Simulation summary

At the r2SCAN+rVV10 level, ikunolite (Bi4S3) (R-3m, #166) shows a ρ of 7.76 g/cm^3, an energy relative to the most stable decomposition products of 42 meV per atom, a cohesive energy of 3.06 eV per atom and a DOS at the Fermi level of 0.12 per eV per atom. Measurements on Bi4S3 (R-3m) find a density of 7.97 g/cm³ (ikunolite, natural mineral, about 8% of S replaced by Se, X-ray cell). According to DFT-r2SCAN, Hf9W4As (P63/mmc) has a ρ of 14.17 g/cm^3, an energy relative to the most stable decomposition products of -3 meV per atom, a cohesive energy of 6.85 eV per atom and a DOS at the Fermi level of 0.55 per eV per atom. At the DFT-r2SCAN level, Gd2SrO4 (Pnma, #62) shows a ρ of 7.30 g/cm^3, an energy relative to the most stable decomposition products of -1 meV per atom and a cohesive energy of 6.53 eV per atom. According to DFT-r2SCAN, A15 niobium-germanium has a ρ of 8.56 g/cm^3, an energy relative to the most stable decomposition products of 50 meV per atom, a cohesive energy of 6.13 eV per atom and a DOS at the Fermi level of 1.34 per eV per atom. Measurements on it find a density of 8.47 g/cm³ (β-W type, X-ray density).